Calculations on hexagonal Be2YN2Cl (P-6m2) with HSE06@PBE yield a calculated minimum direct energy gap of 2.953 eV.

With CHGNet 0.3.0 (machine-learned potential), we obtain for a freestanding sheet of W3S4Se2 (-1.2% biaxial strain in its plane) an E_strain of 3.454 meV per atom and an average in-plane stress (tensile positive) of -1.622 N/m.